Computed values

With DFT-PBEsol, we obtain for monoclinic Sn₄Ge₂Se₃Te₃ in P2/m (-0.5% biaxial strain parallel to (001)) a V/N of 26.7 Å³ per atom.